Computed values

ScHfZr6 (space group Amm2), Hf_Sc^×, 32-atom cell
functional: hybrid DFT (HSE06)
density of states within about 0.4 eV of the Fermi level: 0.593 states/eV per atom

(001)-oriented SrAl2TiO6 surface (space group C2/c), 8.3 Å film
functional: rigid-ion Morse (force field)
surface energy: 1.37 J/m²